Simulation summary

ThSiSe (space group I4/mmm, #139); HSE06 hybrid DFT; atomic volume 23.3 A^3/atom
Al5PtCd (space group P4/mmm, #123); r2SCAN meta-GGA; atomic volume 17.6 A^3/atom
SnBa3S4 (space group Pmm2, #25), 4 GPa; AM05; atomic volume 27.2 A^3/atom
MoRuNb2 (space group C2/m, #12); SG4; atomic volume 15.8 A^3/atom
HgCsF (space group P4/nmm, #129); PET-MAD-S 1.6 (machine-learned potential); atomic volume 29.2 A^3/atom
BiIn4Sb3 (space group P-43m, #215), +1.6% uniaxial deformation along [001]; CAM-B3LYP; atomic volume 35.5 A^3/atom
AgPS (space group Pnma, #62), under biaxial strain of +2.4% in the (001) plane; r2SCAN meta-GGA; atomic volume 21.3 A^3/atom
Sn2GeSiAs4 (space group I-42m); DFT (PBEsol) (remark: doubtful: it relaxed to a cell whose proportions differ from the given one's by over 8%); atomic volume 24.2 A^3/atom
SnTaTi2 (space group Cmcm, #63); DFT (PBEsol); atomic volume 17.5 A^3/atom
Sn2PbBeTe4 (space group P2/m, #10); r2SCAN meta-GGA; atomic volume 30.0 A^3/atom
Nb2N (space group P42/mnm, #136); DFT-LDA; atomic volume 13.2 A^3/atom
Sc2Zn3Ge (space group R-3m); HISS; atomic volume 17.0 A^3/atom